Simulation summary

crystal & space group & system & functional & remark & result \\
\hline
Ge4Se3S & P-1 & Mg_i, chemically ordered alloy & DD-RSH-CAM & a further charge may be stable; a lower state may be missing; this method missed its lab check & highest stable charge 2 e \\
gaseous S(NHMe)(NEtMe)⁻ & - & doublet, in loosely held pieces, anion of: (ethylmethylamido)(methylamido)sulfur & ωB97X-D3(BJ) & the ion is at best metastable & zero-point energy 4.399 eV \\